RbSn2IBr4 [I4/mcm]; r2SCAN+rVV10; electron density-of-states effective mass: 0.96 m0; m*$_e$ along the lightest axis: 0.18 m0; energy separation to the next conduction band at the CBM: 0.97 eV; hole DOS mass: 3.28 m0; smallest principal effective mass of holes: 1.18 m0; largest principal effective mass of holes: 2.31 m0
Ba2MnS3 [Pnma]; r2SCAN+rVV10; electron density-of-states effective mass: 0.62 m0; m*$_e$ along the lightest axis: 0.49 m0; electron effective mass in the heaviest direction: 0.83 m0; energy separation to the next conduction band at the CBM: 0.41 eV; hole DOS mass: 4.33 m0; smallest principal effective mass of holes: 2.93 m0
emplectite (BiCuS$_2$); r2SCAN+D4; electron density-of-states effective mass: 1.945 m0; m*$_e$ along the lightest axis: 0.331 m0; electron effective mass in the heaviest direction: 0.965 m0; energy separation to the next conduction band at the CBM: 0.42 eV; hole DOS mass: 3.459 m0; smallest principal effective mass of holes: 1.79 m0
cubic ScIn$_2$GaCl$_6$ [No. 225]; r2SCAN+rVV10; electron density-of-states effective mass: 1.66 m0; m*$_e$ along the lightest axis: 0.69 m0; electron effective mass in the heaviest direction: 0.69 m0; energy separation to the next conduction band at the CBM: 0.41 eV; hole DOS mass: 1.50 m0; smallest principal effective mass of holes: 0.64 m0
monoclinic CaSnSb$_2$Br$_4$ [No. 11]; r2SCAN+rVV10; electron density-of-states effective mass: 0.74 m0; m*$_e$ along the lightest axis: 0.22 m0; electron effective mass in the heaviest direction: 11.88 m0; energy separation to the next conduction band at the CBM: 0.21 eV; hole DOS mass: 3.35 m0; smallest principal effective mass of holes: 2.77 m0
rhombohedral RhTe$_6$I$_3$ [No. 167]; r2SCAN+D4; electron density-of-states effective mass: 0.76 m0; smallest vertical gap to the next band up among states near the conduction band edge: 0.31 eV; m*$_e$ along the lightest axis: 0.20 m0; electron effective mass in the heaviest direction: 0.53 m0; energy separation to the next conduction band at the CBM: 0.51 eV; hole DOS mass: 2.76 m0
Cd2P2Se6 [R-3]; r2SCAN+rVV10; electron density-of-states effective mass: 0.28 m0; m*$_e$ along the lightest axis: 0.16 m0; electron effective mass in the heaviest direction: 0.90 m0; energy separation to the next conduction band at the CBM: 0.90 eV; hole DOS mass: 3.85 m0; smallest principal effective mass of holes: 0.62 m0
KNaTe2 [P63/mmc]; r2SCAN+rVV10; electron density-of-states effective mass: 0.38 m0; m*$_e$ along the lightest axis: 0.23 m0; electron effective mass in the heaviest direction: 0.57 m0; energy separation to the next conduction band at the CBM: 1.68 eV; hole DOS mass: 1.64 m0; smallest principal effective mass of holes: 0.81 m0